* hexagonal Al₂CuTi (space group P6̄m2): r2SCAN formation energy -0.26 eV/atom
* MgZnO2 (space group P63mc): PBEsol formation energy -2.09 eV/atom
* WCu (space group P4/nmm): PBEsol formation energy 0.35 eV/atom
* tetragonal AgRu₃ (space group P4/mmm): PBE formation energy 0.36 eV/atom
* cubic WSi (space group Pm3̄m): SevenNet-l3i5 (machine-learned potential) formation energy 0.00 eV/atom
* trigonal MgCdS₂ (space group P3m1): WC formation energy -1.04 eV/atom
* rhombohedral LiN₃ (space group R3̄m): AM05 formation energy -0.13 eV/atom; vs lab value: LiN3 (C2/m): formation enthalpy = 2.6 kcal/mol, or 0.0282 eV/atom (298 K)
* brucite MgH₂O₂ (space group P3̄m1): MACE-MPA-0+D3(BJ) (machine-learned potential) formation energy -1.95 eV/atom; vs lab value: formation enthalpy = -908.3 kJ/mol, or -1.883 eV/atom
* In2PAs (space group R-3m): MACE-MPA-0 (machine-learned potential) formation energy -0.02 eV/atom
* rhombohedral NbVCN (space group R3m): r2SCAN formation energy -0.89 eV/atom
* rhombohedral InScN₂ (space group R3m): vdW-DF-C09 (remark: doubtful: it includes the strain energy of another functional's geometry) formation energy -1.11 eV/atom
* rhombohedral PtGeO₂ (space group R3̄m): LDA (remark: doubtful: it includes the strain energy of another functional's geometry) formation energy -0.91 eV/atom
* KInS2 (space group R-3m): PET-OMat-S (machine-learned potential) formation energy -0.90 eV/atom
* trigonal MoTiTa (space group P3m1): AM05 formation energy -0.09 eV/atom
* trigonal ZnMgSe₂ (space group P3m1): revPBE formation energy -0.95 eV/atom
* cubic CoVSi (space group F4̄3m): PET-OMat-S (machine-learned potential) formation energy -0.54 eV/atom
* hexagonal NbZr₂TaN₄ (space group P6̄m2): PBEsol formation energy -1.58 eV/atom
* ZrV2B6 (space group R-3m): PBEsol formation energy -0.79 eV/atom
* tetragonal In₂Ti (space group I4/mmm): r2SCAN+SOC formation energy -0.06 eV/atom
* SrLa3Bi2 (space group Immm): PBEsol formation energy -0.68 eV/atom
* orthorhombic Al₃P₂Sb (space group Imm2): PET-MAD-S 1.6 (machine-learned potential) formation energy -0.52 eV/atom
* RbLuS2 (space group R-3m): LDA (remark: doubtful: it includes the strain energy of another functional's geometry) formation energy -1.97 eV/atom
* tetragonal AlLiSi (space group P4/nmm): PBE+D3(BJ) formation energy -0.16 eV/atom
* tetragonal AlRhRuNb (space group P4mm): PET-OMat-S (machine-learned potential) formation energy -0.61 eV/atom